| compound | space group | functional | remark | result |
|---|---|---|---|---|
| K3Bi2 | C2/c | DFT-PBE | - | volume per atom 43.4 Å3/atom |
| trigonal CCr2NW4 | P-3m1, #164 | PET-OMat-S (machine-learned potential) | without LO-TO splitting | highest phonon wavenumber at q = 0 (without LO–TO splitting) 658 1/cm |
| orthorhombic elemental selenium (Se) | Pbam, #55 | DFT-PBEsol | - | density of states N(E) averaged over approximately E_F ± 0.2 eV 0.492 states/eV per atom |
| hexagonal C3HfV4 | P63/mmc, #194 | PET-MAD-S 1.6 (machine-learned potential) | - | C44 9.48 GPa; Poisson's ratio (Voigt–Reuss–Hill average) 0.420 |